PET-MAD-S 1.6 (machine-learned potential) run on Al4NP2As (space group Pmm2) finished: bulk modulus = 94 GPa
DFT-r2SCAN run on CaZrIr2Al (space group I-4m2) finished: lattice constant a = 4.221 Å, lattice constant c = 11.34 Å, density = 8.920 g/cm³, mean distance to the nearest neighbour = 2.719 Å